{"formula": "VTaCN", "sg": "R3m", "xc": "DFT (PBEsol)", "ρ [g/cc]": 10.89, "average distance from each atom to its closest neighbor [angstrom]": 2.100, "lattice constant a [angstrom]": 3.038, "cell length c [angstrom]": 14.76, "average distance from the V site to its 6 nearest neighbors [angstrom]": 2.118}
{"formula": "Fe2IrNi3B6", "sg": "Amm2", "xc": "DFT (PBEsol)", "DOS within ~0.4 eV of E_F [states/eV per atom]": 0.445, "spin polarisation of the electronic states near the Fermi level [%]": -10.30, "maximum atom-resolved spin moment [μB]": 1.194}